{"formula": "LiSe2O2Cl", "sg": "Imm2, orthorhombic", "case": "using the LiS2O2Cl cell parameters", "xc": "PBE+D3(BJ)", "hole mass (harmonic mean over directions) [m_e]": 1.113}